Crystal	Space group	Method	Result
Sc3PtZn	No. 63	r²SCAN	average atomic basin volume of scandium from Bader analysis 13.6 Å³; average atomic basin volume of platinum from Bader analysis 31.6 Å³; average atomic basin volume of zinc from Bader analysis 22.3 Å³
CaZr(AsO4)2	No. 119	r²SCAN	average atomic basin volume of calcium from Bader analysis 10.4 Å³; average atomic basin volume of zirconium from Bader analysis 10.1 Å³; average atomic basin volume of arsenic from Bader analysis 7.6 Å³; average atomic basin volume of oxygen from Bader analysis 14.1 Å³
monoclinic double perovskite Sr2MnTeO6	-	r2SCAN+U	average atomic basin volume of strontium from Bader analysis 16.1 Å³; average atomic basin volume of manganese from Bader analysis 9.3 Å³; average atomic basin volume of tellurium from Bader analysis 8.4 Å³; average atomic basin volume of oxygen from Bader analysis 13.4 Å³
Co4Ga3Ge	No. 123	r²SCAN	average atomic basin volume of cobalt from Bader analysis 11.7 Å³; average atomic basin volume of gallium from Bader analysis 11.5 Å³; average atomic basin volume of germanium from Bader analysis 12.6 Å³
Y5RuCu4	No. 123	r²SCAN	average atomic basin volume of yttrium from Bader analysis 16.2 Å³; average atomic basin volume of ruthenium from Bader analysis 26.7 Å³; average atomic basin volume of copper from Bader analysis 24.4 Å³
YHBrCl	R3m	r2SCAN+rVV10	average atomic basin volume of yttrium from Bader analysis 13.6 Å³; average atomic basin volume of hydrogen from Bader analysis 7.4 Å³; average atomic basin volume of bromine from Bader analysis 33.0 Å³; average atomic basin volume of chlorine from Bader analysis 29.2 Å³
La2YCu9	No. 166	r²SCAN	average atomic basin volume of lanthanum from Bader analysis 21.1 Å³; average atomic basin volume of yttrium from Bader analysis 15.7 Å³; average atomic basin volume of copper from Bader analysis 15.3 Å³
Tl2AgI3	No. 148	r2SCAN+rVV10	average atomic basin volume of thallium from Bader analysis 30.5 Å³; average atomic basin volume of silver from Bader analysis 21.8 Å³; average atomic basin volume of iodine from Bader analysis 41.1 Å³
Cs2CeAcS4	No. 10	r2SCAN+rVV10	average atomic basin volume of cesium from Bader analysis 38.3 Å³; average atomic basin volume of cerium from Bader analysis 21.2 Å³; average atomic basin volume of actinium from Bader analysis 25.1 Å³; average atomic basin volume of sulfur from Bader analysis 35.4 Å³
Cs4PaO5	No. 79	r2SCAN+rVV10	average atomic basin volume of cesium from Bader analysis 33.6 Å³; average atomic basin volume of protactinium from Bader analysis 17.9 Å³; average atomic basin volume of oxygen from Bader analysis 17.2 Å³
Y3SnB	No. 221	r²SCAN	average atomic basin volume of yttrium from Bader analysis 17.8 Å³; average atomic basin volume of tin from Bader analysis 49.8 Å³; average atomic basin volume of boron from Bader analysis 23.2 Å³
Sc2W2C3	No. 12	r²SCAN	average atomic basin volume of scandium from Bader analysis 9.9 Å³; average atomic basin volume of tungsten from Bader analysis 16.5 Å³; average atomic basin volume of carbon from Bader analysis 12.8 Å³
ZnFeO3	P-1	r2SCAN+U	average atomic basin volume of zinc from Bader analysis 8.8 Å³; average atomic basin volume of iron from Bader analysis 7.0 Å³; average atomic basin volume of oxygen from Bader analysis 11.5 Å³
FrRb4I5	No. 166	r2SCAN+rVV10	average atomic basin volume of francium from Bader analysis 47.1 Å³; average atomic basin volume of rubidium from Bader analysis 31.0 Å³; average atomic basin volume of iodine from Bader analysis 64.4 Å³
KPHSe3	No. 12	r2SCAN+rVV10	average atomic basin volume of potassium from Bader analysis 22.5 Å³; average atomic basin volume of phosphorus from Bader analysis 14.9 Å³; average atomic basin volume of hydrogen from Bader analysis 5.0 Å³; average atomic basin volume of selenium from Bader analysis 35.7 Å³
Zr4MnZn3	No. 123	r²SCAN	average atomic basin volume of zirconium from Bader analysis 16.9 Å³; average atomic basin volume of manganese from Bader analysis 20.3 Å³; average atomic basin volume of zinc from Bader analysis 20.0 Å³
C24H40N2Si2	No. 2	r2SCAN+rVV10	average atomic basin volume of nitrogen from Bader analysis 16.2 Å³; average atomic basin volume of hydrogen from Bader analysis 7.3 Å³; average atomic basin volume of silicon from Bader analysis 4.6 Å³; average atomic basin volume of carbon from Bader analysis 10.7 Å³
Y2NiPt3Al2	No. 156	r²SCAN	average atomic basin volume of yttrium from Bader analysis 14.5 Å³; average atomic basin volume of nickel from Bader analysis 18.1 Å³; average atomic basin volume of platinum from Bader analysis 27.4 Å³; average atomic basin volume of aluminum from Bader analysis 8.1 Å³
CeCrB4	No. 55	r²SCAN	average atomic basin volume of cerium from Bader analysis 16.3 Å³; average atomic basin volume of chromium from Bader analysis 9.7 Å³; average atomic basin volume of boron from Bader analysis 8.9 Å³
Cu2HgSnSe3S	Cm	r²SCAN	average atomic basin volume of copper from Bader analysis 15.2 Å³; average atomic basin volume of mercury from Bader analysis 26.0 Å³; average atomic basin volume of tin from Bader analysis 21.5 Å³; average atomic basin volume of selenium from Bader analysis 29.1 Å³; average atomic basin volume of sulfur from Bader analysis 25.4 Å³
Cs2Rb3KCl6	No. 12	r2SCAN+rVV10	average atomic basin volume of cesium from Bader analysis 38.7 Å³; average atomic basin volume of rubidium from Bader analysis 29.1 Å³; average atomic basin volume of potassium from Bader analysis 23.3 Å³; average atomic basin volume of chlorine from Bader analysis 39.9 Å³
Ca3Mg2Pt3In	No. 38	r²SCAN	average atomic basin volume of calcium from Bader analysis 13.8 Å³; average atomic basin volume of magnesium from Bader analysis 7.7 Å³; average atomic basin volume of platinum from Bader analysis 38.7 Å³; average atomic basin volume of indium from Bader analysis 23.5 Å³
ZnTeO4	No. 30	r²SCAN	average atomic basin volume of zinc from Bader analysis 8.8 Å³; average atomic basin volume of tellurium from Bader analysis 8.7 Å³; average atomic basin volume of oxygen from Bader analysis 12.2 Å³
La3Ni6Zn5	No. 71	r²SCAN	average atomic basin volume of lanthanum from Bader analysis 21.3 Å³; average atomic basin volume of nickel from Bader analysis 14.8 Å³; average atomic basin volume of zinc from Bader analysis 16.7 Å³